According to ωB97M-V//r2SCAN+rVV10, the reaction O-H* + HfCl4 → O-HfCl3* + HCl at a full inhibitor layer of butylphosphonic acid (bound by BuPO3H2 + OH* → PC4H10O3* + H2O; 5.4 per nm²) on a-Al2O3 with an OH site density of 7.2 sites/nm² (supercell area of 1.11 nm²) (remark: not checked against measurements; from a constrained structure, not a true saddle; one patch of a glass that a learned potential made; the reference layer relaxed to a lower form; the slab has a lower form) has a transition-state energy relative to the separated reactants of 5.91 eV, a transition-state energy relative to the adsorbed state of 6.37 eV and a shift of the transition-state energy by the inhibitor, inhibited less uninhibited surface, each at its best site of 7.83 eV.
According to optB88-vdW//r2SCAN+rVV10, the reaction MoCl5 → MoCl4* + Cl* at a full inhibitor layer of bis(dimethylamino)dimethylsilane (bound by SiMe2(NMe2)2 → SiC4H12N* + C2H6N*; 1.3 per nm²) on clean W(110) surface (supercell area of 1.48 nm²) (remark: not checked against measurements; an unconfirmed saddle; the inhibitors move aside, over an unknown barrier) has a transition-state energy relative to the separated reactants of -3.39 eV and a shift of the transition-state energy by the inhibitor, inhibited less uninhibited surface, each at its best site of 2.61 eV.
According to ωB97M-V//r2SCAN+rVV10, the reaction N-H* + HfCpCl3 → N-Hf(C5H5)Cl2* + HCl (HfCpCl3 = trichloro(cyclopentadienyl)hafnium) at a full inhibitor layer of acetic acid (bound by AcOH + NH2* → C2H3O2* + NH3; 4.3 per nm²) on amorphous Si3N4 with 4.3 NH2 and 4.3 NH per nm² (1.16 nm² cell) (remark: not checked against measurements; its edge-sharing tetrahedra may be unusually reactive; one patch of a glass that a learned potential made; the slab has a lower form) has a transition-state energy relative to the separated reactants of 0.63 eV, a transition-state energy relative to the adsorbed state of 1.90 eV, a shift of the transition-state energy by the inhibitor, inhibited less uninhibited surface, each at its best site of 1.35 eV and a ΔE_rxn (separated reactants → separated products) of 0.19 eV.
At the r2SCAN+rVV10 level, the reaction Si-O + HF → Si-F + H-O of one molecule with one Si-O bond in bond-switching model of amorphous SiO2 at normal density (scissile bond of 1.64 Å chosen to give a low-energy product, attacked Si center 4-fold coordinated by O, departing O 2-fold by Si with a bond angle of 143°) (remark: barely checked against measurements; the glass is a bond-switching model; probably about 0.2 eV too low, to judge by coupled cluster on molecules) shows a ΔE‡ (relative to the separated gas molecule and glass) of 0.55 eV and an Ea (from the molecule's lowest state next to the bond) of 0.93 eV.
At the r2SCAN+rVV10 level, the reaction O-[C4H12NSi]* + HfI4 → O-HfI3* + [C4H12NSi]I at a full inhibitor layer of bis(dimethylamino)dimethylsilane (bound by SiMe2(NMe2)2 + H* → SiC4H12N* + C2H7N; 1.7 per nm²) on a-HfO2 with an OH site density of 6.7 sites/nm² (supercell area of 1.19 nm²) (remark: not checked against measurements; an unconfirmed saddle; one patch of a glass that a learned potential made) shows a transition-state energy relative to the separated reactants of 1.30 eV and a transition-state energy relative to the adsorbed state of 1.91 eV.
At the rev-vdW-DF2//r2SCAN+rVV10 level, the reaction Ru(dmbd)(CO)3 → Ru(dmbd)(CO)2* + CO* (Ru(dmbd)(CO)3 = tricarbonyl(2,3-dimethylbutadiene)ruthenium) at a full inhibitor layer of (dimethylamino)trimethylsilane (bound by SiMe3(NMe2) → SiC5H14N* + ½ H2; 1.9 per nm²), less one molecule per cell, on clean Ru(0001) surface (supercell area of 1.57 nm²) (remark: not checked against measurements; from a constrained structure, not a true saddle) shows a transition-state energy relative to the separated reactants of -3.50 eV and a transition-state energy relative to the adsorbed state of 0.11 eV.